| Formula | Space group | Theory | Energy of mixing from LaPtI and LaPtBr in the P-3m1 structure [meV/atom] |
|---|---|---|---|
| La2Pt2IBr | C2/m | r2SCAN+D3(BJ)-ATM | 0.744 |